| formula | theory | Hirshfeld charge on the Mo in the product [e] |
|---|---|---|
| gas-phase addition of H2S to MoO2Cl2 to form MoO(OH)(SH)Cl2 | ωB97X-D3(BJ) | 0.83 |